First-principles data

Crystal & Space group & System & Functional & Remark & Result \\
\hline
SrCa2In2Ge (strontium calcium indium germanide) & Cmcm & relaxed using the r2SCAN functional, a the shortest axis and c the longest & LAK & - & ρ₀λ product along a (constant mean free path approximation) 14.5 ×10⁻¹⁶ Ω m²; resistivity–mean free path product for transport along b, constant-λ approximation 96.2 ×10⁻¹⁶ Ω m²; resistivity–mean free path product for transport along c, constant-λ approximation 111 ×10⁻¹⁶ Ω m²; ρ_0λ from the directionally averaged conductivity in the constant-mean-free-path approximation 33.9 ×10⁻¹⁶ Ω m² \\
intermetallic NbRh3 & P63/mmc & - & LAK & not checked against measurements & ρ₀λ product along a (constant mean free path approximation) 9.85 ×10⁻¹⁶ Ω m²; resistivity–mean free path product for transport along c, constant-λ approximation 8.06 ×10⁻¹⁶ Ω m²; directionally averaged resistivity–mean free path product, constant-λ approximation 9.17 ×10⁻¹⁶ Ω m² \\
Cs2In3 & I4/mmm & r2SCAN structure & r2SCAN with spin–orbit coupling & its Fermi surface is small, so slight doping could change this greatly; it has a gap, or nearly one, in some functional, so may be no metal & ρ₀λ product along a (constant mean free path approximation) 724 ×10⁻¹⁶ Ω m²; resistivity–mean free path product for transport along c, constant-λ approximation 6090 ×10⁻¹⁶ Ω m²; ρ_0λ from the directionally averaged conductivity in the constant-mean-free-path approximation 1030 ×10⁻¹⁶ Ω m² \\
intermetallic Cu2TiAl & Fm-3m & DFT-r2SCAN optimised crystal structure & GGA-PBEsol & - & ρ₀λ product (constant mean free path approximation) 11.4 ×10⁻¹⁶ Ω m² \\
Rh2Ga9 & Pc & r2SCAN structure, axes b < a < c & r2SCAN with spin–orbit coupling & - & ρ_0λ from the directionally averaged conductivity in the constant-mean-free-path approximation 30.7 ×10⁻¹⁶ Ω m² \\
LuCd3 & Cmcm & r2SCAN structure, axes c < a < b & r²SCAN & - & ρ₀λ product along a (constant mean free path approximation) 22.1 ×10⁻¹⁶ Ω m²; resistivity–mean free path product for transport along b, constant-λ approximation 16.8 ×10⁻¹⁶ Ω m²; resistivity–mean free path product for transport along c, constant-λ approximation 11.3 ×10⁻¹⁶ Ω m²; ρ_0λ from the directionally averaged conductivity in the constant-mean-free-path approximation 15.5 ×10⁻¹⁶ Ω m² \\
intermetallic LiRhSn4 & I4/mcm & DFT-r2SCAN optimised crystal structure & HSE & - & ρ₀λ product along a (constant mean free path approximation) 56.1 ×10⁻¹⁶ Ω m²; resistivity–mean free path product for transport along c, constant-λ approximation 18.3 ×10⁻¹⁶ Ω m²; ρ_0λ from the directionally averaged conductivity in the constant-mean-free-path approximation 33.3 ×10⁻¹⁶ Ω m² \\
La4C2Br5 & Immm & r2SCAN structure, axes a < b < c & r²SCAN & without dispersion, so weakly bound layers or chains may lie too far apart & ρ₀λ product along a (constant mean free path approximation) 27.1 ×10⁻¹⁶ Ω m²; resistivity–mean free path product for transport along b, constant-λ approximation 265 ×10⁻¹⁶ Ω m²; resistivity–mean free path product for transport along c, constant-λ approximation 2840 ×10⁻¹⁶ Ω m²; ρ_0λ from the directionally averaged conductivity in the constant-mean-free-path approximation 73.0 ×10⁻¹⁶ Ω m² \\
PbNb3S6 & P63/mcm & r2SCAN structure & r2SCAN with spin–orbit coupling & - & ρ₀λ product along a (constant mean free path approximation) 26.6 ×10⁻¹⁶ Ω m²; resistivity–mean free path product for transport along c, constant-λ approximation 706 ×10⁻¹⁶ Ω m²; ρ_0λ from the directionally averaged conductivity in the constant-mean-free-path approximation 39.2 ×10⁻¹⁶ Ω m² \\
Cu2Al3 & P-3m1 & - & r2SCAN with spin–orbit coupling & not checked against measurements & ρ₀λ product along a (constant mean free path approximation) 13.4 ×10⁻¹⁶ Ω m²; resistivity–mean free path product for transport along c, constant-λ approximation 15.4 ×10⁻¹⁶ Ω m²; directionally averaged resistivity–mean free path product, constant-λ approximation 14.0 ×10⁻¹⁶ Ω m² \\
TaMoN (tantalum molybdenum nitride) & P4/nmm & DFT-r2SCAN optimised crystal structure & HSE & the lattice has imaginary phonons at 295 K in one or more functionals & ρ₀λ product along a (constant mean free path approximation) 9.52 ×10⁻¹⁶ Ω m²; resistivity–mean free path product for transport along c, constant-λ approximation 93.7 ×10⁻¹⁶ Ω m²; ρ_0λ from the directionally averaged conductivity in the constant-mean-free-path approximation 13.6 ×10⁻¹⁶ Ω m² \\
hcp Ca & P63/mmc & - & HSE & not checked against measurements & ρ₀λ product along a (constant mean free path approximation) 15.1 ×10⁻¹⁶ Ω m²; resistivity–mean free path product for transport along c, constant-λ approximation 13.1 ×10⁻¹⁶ Ω m²; directionally averaged resistivity–mean free path product, constant-λ approximation 14.4 ×10⁻¹⁶ Ω m² \\